compound & space group & system & method & result \\
\hline
N1 O2 Ta1 Ti2 & P3$_1$21 & (10$\bar{1}$3) facet & DFT (r2SCAN) & surface energy 2.06 J/m² \\
potassium scandium oxide KSc$_3$O$_5$ & Pnma & - & r2SCAN+rVV10 & density 3.45 g/cm³; energy above competing phases 28 meV/atom; cohesive energy 6.61 eV/atom \\